Computed values

## Si3N4/GaN stack with interfaces on the polar GaN faces, N atom (bonded to 2 Si at 1.74 to 1.78 Å and 1 Ga at 1.83 Å; 3.0 Å from the defect's centre; 1.1 Å into the amorphous Si3N4 from the interface at the Ga face (0001) of GaN) at an N vacancy (charge +3; 1.4 Å into the GaN from the interface at the Ga face (0001) of GaN) in a stack
PBEsol ΔSCF on HSE06 geometries results
remark: atoms' shifts narrowly missed their lab check; one small model of the interface; includes this model's interface dipole
N 1s CLS vs. the mean BE in the defect-free GaN interior: 1.14 eV
initial-state (IS) core-level shift ΔEIS of N 1s, with the mean binding energy inside the defect-free GaN taken as zero: 0.89 eV
N 1s CLS, final-state term (zero at the mean line inside defect-free GaN): 0.25 eV

## amorphous indium gallium zinc oxide with an atomic ratio of In:Ga:Zn = 1:3:6, Zn atom (bonded to 4 O at 1.89 to 2.17 Å), defect-free, quenched sample 4
r²SCAN with semicore states results
remark: such values missed their lab check; a learned potential made the glass
C_Q (e²qQ/h) of ⁶⁷Zn: 37.2 MHz

## CNH2(ads) → NH2(ads) + C(ads) on Si-terminated CoSi2(111)
harmonic transition-state theory on RPBE//rev-vdW-DF2 results
remark: the surface itself rearranges
lg(k_rev/s⁻¹) at 300 °C, site-normalised, unit coverages: 4.2

## atomic Cl adsorbed on bare WC(0001), ending in W, coverage 1.14 per nm²
rev-vdW-DF2 results
remark: the same calculation in r2SCAN+rVV10 missed its lab check
adsorption energy (negative if bound): -4.62 eV
adsorption energy E_ads, with ½ E(Cl2) as the adsorbate reference: -3.21 eV